First-principles data

In2GaP2As (space group Cm, monoclinic)
functional: PET-OMAD-S+D3(BJ) (machine-learned potential)
VRH shear modulus G: 31.38 GPa
Hill Young's modulus EH: 81.80 GPa
VRH Poisson's ratio: 0.303
empirical-model Hv: 4.738 GPa
speed of sound (longitudinal, polycrystalline): 4.670 km/s
transverse sound velocity vt of the polycrystalline aggregate: 2.481 km/s

Mn3Fe4Co (space group Pmm2, orthorhombic)
functional: MEAM (force field)
VRH shear modulus G: 46.92 GPa
Hill Young's modulus EH: 128.7 GPa
Γ-point frequency of the computational cell's topmost phonon branch: 280.6 1/cm
mixing energy relative to Mn3Fe5 and Mn3Co5 in the Pmm2 structure: -28.86 meV atom⁻¹
VRH Poisson's ratio: 0.371
speed of sound (longitudinal, polycrystalline): 5.420 km/s

LaPbSbO6 (space group P312, trigonal)
functional: DFT (PBEsol)
VRH shear modulus G: 48.26 GPa
Hill Young's modulus EH: 128.3 GPa
C11: 220.9 GPa
C12: 122.2 GPa
C13: 88.61 GPa

Mg4Pt2PdAg (space group R-3m)
functional: PET-OMat-S (machine-learned potential)
VRH shear modulus G: 23.95 GPa
Hill Young's modulus EH: 66.35 GPa
C11: 158.7 GPa
C12: 74.92 GPa
C13: 55.53 GPa
C33: 177.1 GPa

AlB3N2P2 (space group Cm)
functional: SevenNet-0+D3(BJ) (machine-learned potential)
VRH shear modulus G: 32.22 GPa
Hill Young's modulus EH: 84.46 GPa
VRH Poisson's ratio: 0.311

Mn4Fe4Co (space group I4/mmm, tetragonal)
functional: PET-OMat-S (machine-learned potential)
VRH shear modulus G: 81.68 GPa
Hill Young's modulus EH: 211.3 GPa
C11: 232.2 GPa
C12: 137.3 GPa
C13: 140.3 GPa
C33: 234.6 GPa

Fe2Co5Ni4Pd (space group C2/m)
functional: EAM (force field)
VRH shear modulus G: 58.09 GPa
Hill Young's modulus EH: 155.7 GPa
Γ-point frequency of the computational cell's topmost phonon branch: 301.8 1/cm
mixing energy relative to Fe2Co5Ni5 and Fe2Co5Pd5 in the C2/m structure: 7.839 meV atom⁻¹
VRH Poisson's ratio: 0.340
speed of sound (longitudinal, polycrystalline): 5.164 km/s

Mg2CdZn3S6 (space group P31m)
functional: MACE-MPA-0 (machine-learned potential)
VRH shear modulus G: 23.87 GPa
Hill Young's modulus EH: 63.35 GPa
Γ-point frequency of the computational cell's topmost phonon branch: 352.3 1/cm
mixing energy relative to MgZnS2 and CdZnS2 in the P3m1 structure: 0.307 meV atom⁻¹
VRH Poisson's ratio: 0.327
speed of sound (longitudinal, polycrystalline): 5.204 km/s

Fe4Ir7Ni (space group P-3m1, trigonal)
functional: PET-OMat-S (machine-learned potential)
VRH shear modulus G: 159.8 GPa
Hill Young's modulus EH: 355.9 GPa
C11: 387.8 GPa
C12: 20.92 GPa
C13: 33.54 GPa
C33: 431.7 GPa

Ba3Hg2P4 (space group C2/m)
functional: DFT (PBEsol)
VRH shear modulus G: 28.39 GPa
Hill Young's modulus EH: 71.77 GPa
Γ-point frequency of the computational cell's topmost phonon branch: 414.9 1/cm
VRH Poisson's ratio: 0.264
speed of sound (longitudinal, polycrystalline): 3.701 km/s
transverse sound velocity vt of the polycrystalline aggregate: 2.096 km/s

Sn3Si3N8 (space group Cc, monoclinic)
functional: DFT (PBEsol)
VRH shear modulus G: 66.02 GPa
Hill Young's modulus EH: 173.1 GPa
Γ-point frequency of the computational cell's topmost phonon branch: 980.2 1/cm
VRH Poisson's ratio: 0.311
empirical-model Hv: 9.969 GPa
speed of sound (longitudinal, polycrystalline): 7.006 km/s

Sn3SiGe4C8 (space group Fmm2, orthorhombic)
functional: DFT (PBEsol)
VRH shear modulus G: 123.0 GPa
Hill Young's modulus EH: 296.4 GPa
Γ-point frequency of the computational cell's topmost phonon branch: 778.7 1/cm
mixing energy relative to SiGeC2 and SnGeC2 in the P-4m2 structure: 5.272 meV atom⁻¹
VRH Poisson's ratio: 0.205
empirical-model Hv: 18.57 GPa

Hf6CN5 (space group Cmmm, orthorhombic)
functional: PET-MAD-S 1.6 (machine-learned potential)
VRH shear modulus G: 146.9 GPa
Hill Young's modulus EH: 365.5 GPa
VRH Poisson's ratio: 0.244
speed of sound (longitudinal, polycrystalline): 5.660 km/s
transverse sound velocity vt of the polycrystalline aggregate: 3.293 km/s
Debye temperature (elastic): 478.1 K

MgCdS2 (space group P-4m2)
functional: r2SCAN meta-GGA
VRH shear modulus G: 18.93 GPa
Hill Young's modulus EH: 51.38 GPa
mixing energy relative to CdS and MgS in the F-43m structure: 0.330 meV atom⁻¹
VRH Poisson's ratio: 0.357
speed of sound (longitudinal, polycrystalline): 4.950 km/s
transverse sound velocity vt of the polycrystalline aggregate: 2.333 km/s

In2Ga2N3As (space group P3m1, trigonal)
functional: SevenNet-0 (machine-learned potential)
VRH shear modulus G: 27.47 GPa
Hill Young's modulus EH: 73.79 GPa
C11: 110.5 GPa
C12: 55.41 GPa
C13: 59.56 GPa
C33: 140.5 GPa

In2Ga3Sb5 (space group I-4m2)
functional: PET-MAD-S 1.6 (machine-learned potential)
VRH shear modulus G: 25.57 GPa
Hill Young's modulus EH: 64.55 GPa
C11: 84.44 GPa
C12: 17.08 GPa
C13: 33.75 GPa
C33: 69.08 GPa

Ti3FeIr2 (space group P4/mmm)
functional: PET-OMat-S (machine-learned potential)
VRH shear modulus G: 74.71 GPa
Hill Young's modulus EH: 199.2 GPa
C11: 327.7 GPa
C12: 107.0 GPa
C13: 158.2 GPa
C33: 293.5 GPa

HfTiNbPd (space group P4mm, tetragonal)
functional: PET-MAD-S 1.6 (machine-learned potential)
VRH shear modulus G: 40.09 GPa
Hill Young's modulus EH: 109.1 GPa
C11: 166.9 GPa
C12: 130.8 GPa
C13: 106.2 GPa
C33: 163.3 GPa

Sc6Bi3SbTe2 (space group C2, monoclinic)
functional: MACE-MPA-0 (machine-learned potential)
VRH shear modulus G: 36.73 GPa
Hill Young's modulus EH: 91.52 GPa
Γ-point frequency of the computational cell's topmost phonon branch: 196.3 1/cm
mixing energy relative to Sc3Sb2Te and Sc3Bi2Te in the C2/c structure: 0.955 meV atom⁻¹
VRH Poisson's ratio: 0.246
speed of sound (longitudinal, polycrystalline): 4.048 km/s

Y6Au5Sn (space group Cmmm, orthorhombic)
functional: PET-OMat-S (machine-learned potential)
VRH shear modulus G: 26.98 GPa
Hill Young's modulus EH: 72.50 GPa
VRH Poisson's ratio: 0.343
speed of sound (longitudinal, polycrystalline): 3.462 km/s
transverse sound velocity vt of the polycrystalline aggregate: 1.691 km/s
Debye temperature (elastic): 196.0 K

Sc4InAl (space group P-6m2, hexagonal)
functional: MACE-MPA-0 (machine-learned potential)
VRH shear modulus G: 47.14 GPa
Hill Young's modulus EH: 114.9 GPa
C11: 128.0 GPa
C12: 45.45 GPa
C13: 32.51 GPa
C33: 136.2 GPa

MgPt2Al (space group I4/mmm, tetragonal)
functional: PET-OMat-S (machine-learned potential)
VRH shear modulus G: 57.79 GPa
Hill Young's modulus EH: 154.4 GPa
C11: 203.7 GPa
C12: 127.9 GPa
C13: 135.4 GPa
C33: 204.3 GPa

Mg4RhAu2Ag (space group R-3m, rhombohedral)
functional: PET-MAD-S 1.6 (machine-learned potential)
VRH shear modulus G: 29.10 GPa
Hill Young's modulus EH: 78.61 GPa
C11: 155.2 GPa
C12: 64.93 GPa
C13: 45.38 GPa
C33: 168.0 GPa

Ge2Mg2SeS2Te (space group Cm, monoclinic)
functional: PET-MAD-S 1.6 (machine-learned potential)
VRH shear modulus G: 29.57 GPa
Hill Young's modulus EH: 73.27 GPa
Γ-point frequency of the computational cell's topmost phonon branch: 278.2 1/cm
mixing energy relative to Ge2Mg2S3Te and Ge2Mg2Se3Te in the Cm structure: 4.800 meV atom⁻¹
VRH Poisson's ratio: 0.239
speed of sound (longitudinal, polycrystalline): 4.452 km/s

CrIr2Rh (space group I4/mmm, tetragonal)
functional: PET-OMat-S (machine-learned potential)
VRH shear modulus G: 173.2 GPa
Hill Young's modulus EH: 429.9 GPa
C11: 443.4 GPa
C12: 217.4 GPa
C13: 188.1 GPa
C33: 421.2 GPa

PtCd4 (space group I4/m, tetragonal)
functional: PET-OMat-S (machine-learned potential)
VRH shear modulus G: 19.22 GPa
Hill Young's modulus EH: 53.30 GPa
C11: 99.92 GPa
C12: 60.34 GPa
C13: 74.04 GPa
C33: 91.04 GPa

NiAu8 (space group I4/mmm, tetragonal)
functional: EAM (force field)
VRH shear modulus G: 32.39 GPa
Hill Young's modulus EH: 91.32 GPa
C11: 222.2 GPa
C12: 126.4 GPa
C13: 156.7 GPa
C33: 191.7 GPa

Ba3SiGe2O9 (space group R-3m, rhombohedral)
functional: SevenNet-0 (machine-learned potential)
VRH shear modulus G: 61.13 GPa
Hill Young's modulus EH: 155.6 GPa
C11: 202.3 GPa
C12: 79.84 GPa
C13: 46.79 GPa
C33: 279.7 GPa

Mn2Pd3Au6 (space group C2/m, monoclinic)
functional: PET-OMat-S (machine-learned potential)
VRH shear modulus G: 39.17 GPa
Hill Young's modulus EH: 106.9 GPa
VRH Poisson's ratio: 0.365
speed of sound (longitudinal, polycrystalline): 3.542 km/s
transverse sound velocity vt of the polycrystalline aggregate: 1.635 km/s
Debye temperature (elastic): 215.0 K

SrSn2Te3 (space group P-3m1)
functional: PET-OMat-S (machine-learned potential)
VRH shear modulus G: 21.90 GPa
Hill Young's modulus EH: 54.73 GPa
C11: 62.90 GPa
C12: 17.01 GPa
C13: 28.01 GPa
C33: 56.12 GPa

HfCoGe (space group P-62m)
functional: SevenNet-l3i5 (machine-learned potential)
VRH shear modulus G: 53.20 GPa
Hill Young's modulus EH: 144.2 GPa
C11: 221.1 GPa
C12: 124.1 GPa
C13: 145.4 GPa
C33: 231.3 GPa

Fe9Mo3Co2 (space group Amm2)
functional: EAM (force field)
VRH shear modulus G: 82.76 GPa
Hill Young's modulus EH: 218.1 GPa
Γ-point frequency of the computational cell's topmost phonon branch: 307.9 1/cm
mixing energy relative to Fe6Co and Mo6Co in the I4/mmm structure: -10.83 meV atom⁻¹
VRH Poisson's ratio: 0.317
speed of sound (longitudinal, polycrystalline): 5.952 km/s